Computed values

slab of Si(110) whose top-layer atoms are each capped with one H, etch step (*Si)(*SiH)2SiH + H2O(g) → (*SiH)2SiH(OH) + *SiH (H2O breaking the Si-Si back bond), 1.25 nm² cell; HSE06-D3(BJ)//r2SCAN+rVV10 (remark: its k-points omit Γ, so the gap may be too wide; the product has a lower form); computed bandgap of the thin slab with surface states in the adsorbed-product configuration: 2.55 eV
amorphous In-Ga-Zn-O (In:Ga:Zn = 2:1:1), In atom (bonded to 7 O; 3.93 Å from the defect) at an O vacancy holding one H (charge +1; as H on metal; the missing O was bonded to 3 In and 1 Zn; nearest metals In at 2.0 Å, Zn at 2.0 Å, In at 2.3 Å, In at 2.4 Å and Ga at 3.2 Å); LAK on r2SCAN geometries (remark: such values missed their lab check, which had only other elements; a learned potential made the glass); ¹¹⁵In NMR quadrupolar coupling parameter C_Q: 237 MHz
hexagonal ZnO (P63mc) in which V substitutes for 1.39% of the Zn (dopant concentration 5.9×10²⁰ cm⁻³), periodic array of neutral dopants, at the undoped r2SCAN lattice, no spin-orbit coupling; LAK on r2SCAN geometries (remark: the same calculation in HSE06 missed its lab check); ΔEBM (pristine host, rigid-band model, equal electron density): 0.923 eV; optical effective mass of the undoped host in the rigid-band approximation at the same electron concentration: 0.398 m₀; bare plasma frequency ωp of the pristine host under rigid-band n-type doping to the same carrier density: 1.43 eV
m-hafnium oxide, N_O-Ba_Hf complex, charge +2, spin 1/2, on the O site with 3 Hf at a mean 2.08 Å, about C1 symmetry, nucleus: Hf with 7 O at 2.06 to 2.23 Å and 1 N at 2.67 Å, 2.67 Å from the atom with the most spin; PBEsol on HSE06 geometries (remark: the isotropic part lacks core polarization); Hf-177 isotropic HFCC: 14.9 MHz; dipolar ¹⁷⁷Hf hyperfine coupling constant T (A∥ = a_iso + 2T): 2.38 MHz